First-principles data

We ran HSE06 on CdHgZnSe$_{3}$ [P3m1, #156] and found that its calculated minimum direct band gap is 0.642 eV.
We ran LDA on RbRhS2 [R-3m] and found that its calculated minimum direct band gap is 1.159 eV.
We ran MS0 on CuPN2 [I-42d] and found that its calculated minimum direct band gap is 2.350 eV.
When InGa$_{7}$Te$_{3}$Se$_{5}$ [P3m1, #156] (+1.5% biaxial strain in the (0001) plane) is calculated with HSE06+D3, the calculated minimum direct band gap is 0.893 eV, the E(ε) − E(0) is 3.499 meV atom⁻¹ and the average in-plane stress (tensile positive) is 1.379 GPa.
We ran r2SCAN+rVV10 on Nb$_{2}$O$_{5}$ [P$\bar{1}$, #2] (at 8 GPa) and found that its calculated minimum direct band gap is 2.775 eV. When Nb2O5 (orthorhombic, Pbam) at ambient pressure is measured, the band gap is 3.5 eV.
When K$_{2}$CP$_{2}$ [I4/mmm, #139] is calculated with HSE06 (remark: doubtful: it relaxed to a cell whose proportions differ from the given one's by over 8%), the calculated minimum direct band gap is 2.390 eV.
When Li$_{2}$ThN$_{2}$ [P$\bar{3}$m1, #164] is calculated with HSE06, the calculated minimum direct band gap is 3.445 eV, the polycrystalline shear modulus in the Voigt-Reuss-Hill approximation is 68.24 GPa, the Young's modulus (Voigt–Reuss–Hill average) is 173.1 GPa, the elastic modulus C$_{11}$ is 255.0 GPa, the elastic modulus C$_{12}$ is 82.25 GPa and the elastic modulus C$_{13}$ is 64.94 GPa.
We ran HSE12s on BaCa3O4 [Cmmm] (at 6 GPa) and found that its calculated minimum direct band gap is 4.482 eV.
When CO$_{2}$ [Pnma, #62] (at 4 GPa) is calculated with TPSSh, the calculated minimum direct band gap is 8.286 eV.
We ran DD-PBE0 on RbScSSe [R3m, #160] (on the lattice of KScSSe) and found that its calculated minimum direct band gap is 3.335 eV.
When C$_{9}$H$_{5}$N [P$\bar{1}$, #2] (at 0.5 GPa) is calculated with SG4, the calculated minimum direct band gap is 2.910 eV.
We ran HSE06 on CdZn$_{7}$O$_{8}$ [P3m1, #156] and found that its calculated minimum direct band gap is 1.721 eV.